Crystal; Space group; Case; Theory; Remark; Result
Zn2SnO4 (P4122):Ti_Sn 25%, 3.1×10²¹ cm⁻³; -; neutral dopants arranged periodically, fixed undoped r2SCAN cell, without spin-orbit interaction; HSE06 on r2SCAN geometries; not checked against measurements; "dopant-induced energy shift of the lowest-lying state split from the valence-band edge 0.008 eV; VBM spectral weight (lowest split component) 73 %; change in energy with doping of the next-to-lowest level arising from valence band edge splitting 0.080 eV; spectral weight of the second-lowest sublevel of the split valence band edge 22 %"
the reaction MoO2(acac)2* → MoO(acac)2* + O* on Mo(321) precovered with 7.8 H per nm²; -; 1.67 nm² cell, acac: acetylacetonate; optB88-vdW//rev-vdW-DF2; "the same calculation in rev-vdW-DF2 missed its lab check on clean surfaces' barriers; the barrier may be far too high, as the path may not begin at the reactant's lowest pose; the clean surface was searched harder than the layer; no saddle was found on the path"; adsorbate-induced change in the proposed pathway's maximum energy with respect to the clean surface (gas reference) 1.28 eV
amorphous mixed oxide of indium, gallium and zinc in the atomic proportions 3:1:2; -; "Ga atom (bonded to 4 O; 3.43 Å from the defect) at an O vacancy holding one H (charge -1; as H on metal; the missing O was bonded to 1 In and 2 Zn; nearest metals Zn at 1.8 Å, Zn at 2.0 Å, In at 2.1 Å, In at 3.3 Å and Ga at 3.4 Å)"; r2SCAN; "such values missed their lab check; a learned potential made the glass; it may ionize in a larger cell; metals trap two of the electrons, and in HSE06 such forms are almost never as stable as charge +1"; "quadrupole interaction constant C_Q of the ⁷¹Ga nucleus 22.1 MHz; EFG tensor asymmetry 0.07"
Si–O bond-breaking reaction of the SiO2 model cluster Si(OSiH3)(OH)F-OSiH3 with HO2⁻ (O–O bond retained) in water; -; plus 3 explicit H2O, etchant conc. 1 M, proceeding associatively; ωB97M-V/C-PCM//B3LYP-D4; this method missed its lab check; "complexation free energy at 25 °C (reactant complex minus separated reactants) -32.3 kJ mol⁻¹; ΔG_TS1 relative to the sum of the isolated reactants (Si–O bond making, T = 25 °C) 4.3 kJ mol⁻¹; relative Gibbs energy of the intermediate adduct (25 °C, separated reactants taken as zero) -27.5 kJ mol⁻¹; ΔG_TS2 relative to the free reactants (Si-O breaking, T = 25 °C) 28.9 kJ mol⁻¹; free energy of the product complex with respect to the isolated reactants at 25 °C -4.6 kJ mol⁻¹"
clean Pd(111); -; "C atom (bonded to O and Mo, and to Pd of the surface; one of 2 alike) of intact adsorbed Mo(CO)6, θ = 0.95 nm⁻²"; r2SCAN on r2SCAN+rVV10 geometries; at best metastable, as a reacted form is lower; "net Bader charge of the carbon atom in the ground state 0.85 e; final-state partial charge on C from Bader analysis, including the charge of the core hole 0.21 e; Bader electrons gained by the adsorbate upon core-hole creation (overestimates the charge transfer) 1.01"
amorphous mixed oxide of indium, gallium and zinc in the atomic proportions 1:2:1; -; "O atom (bonded to 3 Ga; to 3 Ga and 1 Zn without the defect; 3.62 Å from the defect) at an O vacancy holding one H (charge -1; as H on metal; the missing O was bonded to 2 Ga and 1 Zn; nearest metals Ga at 1.4 Å, Ga at 2.1 Å, Zn at 2.6 Å, Ga at 2.9 Å and Ga at 3.1 Å)"; HSE06 on r2SCAN geometries; "such values missed their lab check; a learned potential made the glass; it may ionize in a larger cell; metals trap two of the electrons, and in HSE06 such forms are almost never as stable as charge +1"; ¹⁷O QCC (C_Q) 4.12 MHz
amorphous indium gallium oxide with an atomic In:Ga ratio of 1:2; -; "O atom (bonded to 3 Ga; 3.72 Å from the defect) at an O vacancy holding one H (charge +1; as H on metal; the missing O was bonded to 1 In and 2 Ga; nearest metals Ga at 1.9 Å, In at 2.2 Å, Ga at 2.3 Å, Ga at 3.1 Å and Ga at 3.7 Å)"; LAK on r2SCAN geometries; "such values missed their lab check; a learned potential made the glass"; ¹⁷O QCC (C_Q) 6.28 MHz
TaAl3 intermetallic; I4/mmm; TiAl3-type (D022) structure, sheared on the (001) plane in the [010] direction under a constant hydrostatic tension of 2 GPa, other stresses allowed to relax, stress and strain zeroed at the hydrostatic state; RPBE; past the first instability in r2SCAN; "true stress in shear at 21% strain 13.8 GPa; true stress in shear at 24.5% strain 14.5 GPa; true stress in shear at 28% strain 14.9 GPa; true stress in shear at 31.5% strain 14.9 GPa"
gaseous SbCl2(NiPr2); -; name: dichloro(diisopropylamido)antimony; binary-encounter-Bethe (BEB) theory on Hartree-Fock orbitals with an ωB97M-V threshold; not checked against measurements; "ionization rate constant K_iz for Maxwellian electrons at T_e = 2 eV 6.4e-16 m³/s; ionization rate constant K_iz for Maxwellian electrons at T_e = 3 eV 5.1e-15 m³/s; ionization rate constant K_iz for Maxwellian electrons at T_e = 5 eV 3.4e-14 m³/s; ionization rate constant K_iz for Maxwellian electrons at T_e = 10 eV 1.9e-13 m³/s"
extra hydrogen atom in an interstitial position near the boundary between SiO2 (amorphous) and MoS2 (monolayer); -; z = 5.1 Å into a-SiO2 (z = 0 at interface 2), nearest bonded atoms 1 O at q = +1 and 1 Si at q = -1; r2SCAN+rVV10; "one site in one model; its depth differs with its charge; the same calculation in HSE06 missed its lab check"; defect level (+1/-1) above the valence band edge of monolayer MoS2 1.59 eV
α-MoTe2; -; substitutional Sc on the Mo site, at the chemical-potential limit giving the lowest formation energy, Δμ(Sc) = -3.61 eV, Δμ(Mo) = -0.92 eV (elemental references); r2SCAN+rVV10 with HSE06 band edges; not checked against measurements; "formation energy in the 0 charge state with the Fermi level at the valence band maximum 1.87 eV; formation energy in the -1 charge state with the Fermi level at the valence band maximum 2.37 eV; formation energy in the -2 charge state with the Fermi level at the valence band maximum 3.19 eV; formation energy in the -3 charge state with the Fermi level at the valence band maximum 4.30 eV; defect formation enthalpy with the Fermi energy at midgap 1.77 eV"
Ge(100)-(2×1):H,OH with one of each on every dimer and all OH along the same edge of the row; -; "surface O atom (bonded to H and Ge, and to Hf of the adsorbate; level with the adsorbate-free surface's top heavy atom; one of 2 alike) beside intact adsorbed HfCl4, θ = 0.78 nm⁻²"; PBEsol ΔSCF on r2SCAN+rVV10 geometries; "its lab check passed, but had no case like this; at best metastable, as a reacted form is lower"; O 1s core ionization energy (relative to the vacuum level of the surface with no adsorbate, calibrated using one experimental peak) 536.75 eV
zinc-blende GaP; F-43m; O on P's site next to Te on P's site, charge +1, spin 1/2, about C1 symmetry, nucleus: Ga with 4 P at 2.36 Å, 3.87 Å from the atom with the most spin, the higher in isotropic coupling's size of 2 such; PBEsol on HSE06 geometries; this charge is never the stable one; spin-up minus spin-down electron count in the atom's Voronoi cell 0.021 electrons
α-cristobalite SiO2(101) with 4.9 single silanols per nm²; -; "band of the Si-O stretch of OH bonded to Si (mixed with the motion of the slab's own bonds; bend of OH bonded to Si; the lower in wavenumber of 2 such; one mode per cell) at the reacting site after the step O-HfI3* + H2S → O-HfI2(SH)* + HI (earlier: HfI4 binds at O-H and loses I as HI), 1.6 nm² cell"; PBEsol; "not checked against measurements; the product may have lower forms"; IR band intensity per simulation cell (electric field along the surface normal) 42 km/mol
anatase TiO2; I41/amd; Co on Ti's site, charge +1, spin 1, about Cs symmetry, nucleus: Ti with 6 O at 1.93 to 1.97 Å, 3.72 Å from the atom with the most spin; PBEsol on HSE06 geometries; "a lower, rearranged state exists; another electronic state than HSE06's"; spin-up minus spin-down electron count in the atom's Voronoi cell 0.004 electrons
amorphous mixed oxide of indium, gallium and zinc in the atomic proportions 1:1:2; -; "O atom (bonded to 1 Ga and 2 Zn; 2.58 Å from the defect) at an O vacancy holding one H (charge -1; as H on metal; the missing O was bonded to 1 In and 3 Zn; nearest metals Zn at 1.7 Å, In at 1.8 Å, Zn at 2.2 Å, Zn at 2.5 Å and Zn at 3.5 Å)"; r2SCAN; "not checked against measurements; a learned potential made the glass; it may ionize in a larger cell; metals trap two of the electrons, and in HSE06 such forms are almost never as stable as charge +1; without the cell's charged background, about 0.2 eV higher per unit of positive charge; with the core hole its sign may differ"; "initial-state O 1s binding energy relative to the average for oxygen in the defect-free film -0.49 eV; initial-state O 1s core-level shift (CLS) from the same atom's binding energy in the pristine structure -0.14 eV"
ZrF4 (β polymorph), (100) surface; -; ligand transfer F* + CH3OH → OCH3* + HF, which hands OCH3 to a top Zr atom (originally bonded to 6 F), 1.54 nm² surface cell; rev-vdW-DF2//r2SCAN+rVV10; "r2SCAN+rVV10 missed its lab check on barriers; the saddle may be that of another motion"; "energy barrier from the adsorbed state 1.16 eV; relative energy of the transition state, with the separated reactants as zero -0.16 eV; backward barrier from the adsorbed product state 0.13 eV; overall activation energy with desorption included, taken as the largest climb from any state to a later one 1.24 eV"
CH3CH(CH3)NH2 adsorbed on the Al-terminated NiAl(100) surface; -; -; detailed balance with unit sticking on rev-vdW-DF2; this method missed its lab check on binding energies; "log10 k_des(200 °C) in s⁻¹ 1.7; log10 k_des(300 °C) in s⁻¹ 4.3; log10 k_des(400 °C) in s⁻¹ 6.1"
clean Ru(0001); -; C atom (bonded to 3 H and C, and to Ru of the surface) of intact adsorbed Ru(acac)3, θ = 0.63 nm⁻²; r2SCAN on r2SCAN+rVV10 geometries; partly dissociated, with a bond stretched by over 18%; "net Bader charge of the carbon atom in the ground state -0.08 e; final-state partial charge on C from Bader analysis, including the charge of the core hole -1.13 e; Bader electrons gained by the adsorbate upon core-hole creation (overestimates the charge transfer) 0.69"
Co; P63/mmc; suspended (0001)-oriented film, 0.79 nm in thickness,, 4-atomic-layer slab, ordered N adsorption on the top side at a coverage of 9.6 × 10¹⁴ atoms/cm², conduction along [1-100] at 300 K; PBEsol; "not checked against measurements; a lower magnetic state may have been missed"; "width-normalized ballistic conductance 11.0 G₀/nm; conductance per unit cross-section in the ballistic limit 1.08 ×10¹⁵ S/m²; (G_bal/A)/(G_bal/A)_bulk 0.991; (σ/τ)/(σ/τ)_bulk at equal constant τ 0.652; majority-spin ballistic conductance fraction G_maj/(G_maj + G_min) 41 %; ballistic conductance relative to the clean film along the same crystal direction 0.895"
interstitial O near the interface of amorphous Al2O3 on amorphous InGaZnO4; -; 1.5 Å into the amorphous InGaZnO4 from interface 2, bonded to 1 Al + 1 O at charge 0, bonded to 1 Al + 2 In at charge -2; r2SCAN; "one site in one model; includes a wider rearrangement of the stack; not converged with the cell's size; the same calculation in HSE06 missed its lab check"; effective U for charge state -1 -0.13 eV
δ-ZnCl2 cut to expose its (100) plane; -; ligand transfer Cl* + Sn(acac)2 → acac* + SnCl(acac), which hands acac to a top Zn atom (originally bonded to 4 Cl), 1.82 nm² surface cell; RPBE//r2SCAN+rVV10; "r2SCAN+rVV10 missed its lab check on barriers; a lower path may exist; includes a rearrangement after desorption; no saddle was found"; overall activation energy with desorption included, taken as the largest climb from any state to a later one 1.95 eV
silicon (100) surface in the 2×1 reconstruction with one hydrogen atom at each end of every dimer; -; etch step (*Si)2(*SiH)Si• + IF5(g) → (*Si)2(*SiH)SiF + IF4(g) (the dangling bond taking F from IF5), 1.18 nm² surface cell; rev-vdW-DF2//r2SCAN+rVV10; "not checked against measurements; other bonds change too"; "E(separated products) − E(separated reactants) -1.92 eV; reaction energy ΔE_r (free reactants to adsorbed products, desorption excluded) -3.22 eV; E_des of the gaseous product 1.31 eV"
diamond(111), with one H on each top C atom, after replacing 13.7 H per nm² by Cl; -; reaction H(surface) + 1/2 Cl2(g) → Cl(surface) + 1/2 H2(g), 0.88 nm² surface cell; HSE06//r2SCAN+rVV10; "r2SCAN+rVV10 missed its lab check on metals; this coverage is unstable against its neighbours, or a lower structure was missed"; coverage-averaged reaction energy, 0 → this coverage 1.47 eV